DFT results

DFT-r2SCAN predicts that VNbN2 in Pmm2 has a formation energy per atom of -1.3 eV/atom. TM gives As2SnSe5 in P1 a direction-averaged hole mass m_h (harmonic mean) of 1.051 mₑ.